Simulation summary

HSE06-D3(BJ)//r²SCAN+rVV10 with a ωB97M-V cluster correction run on Si(111), with one Br on each top Si atom, etch step (*Si)3SiBr + Br2(g) → (*Si)2SiBr2 + *SiBr (Br2 breaking the Si-Si back bond), 1.15 nm² cell (remark: not checked against measurements) finished: adsorption energy before reaction (negative if bound) = -0.21 eV